DFT results

When V8Ga2PbSi in I4/mmm is calculated with PET-OMAD-S (machine-learned potential), the cell volume per atom is 14 Å3/atom.